DFT results

Formula  System  Method  Remark  Barrier height from the separately adsorbed reactants [eV]
reaction of adsorbed cyclo[C(CHCH3)CHCHCHCH] with adsorbed O to adsorbed cyclo[C(CHCH2)CHCHCHCH] and OH on Rh(100)  -  r2SCAN+rVV10//rev-vdW-DF2  the same calculation in rev-vdW-DF2 missed its lab check; a lower path, on which other bonds change too, may exist  1.11
reaction CH3OH* + Cl* → CH3O* + HCl* on Mo(110) precovered with 5.3 Cl per nm²  cell cross-section 1.12 nm^2  rev-vdW-DF2  this method missed its lab check on clean surfaces' barriers; the layer rearranges into a higher form than its reference, and a lower one may exist  0.92